compound	space group	method	computed band gap [eV]
Ba2SrMgTe2S3	P2_1/m, #11	HSE06	0.64
ordered KTl2LaSe0.25S2.75	Pm, #6	DD-RSH-CAM with spin-orbit coupling	2.48
NaCaLaZn3O6	P2_12_12_1, #19	HSE06	3.81
Y2PtO5	C2/m, #12	PBEsol	1.31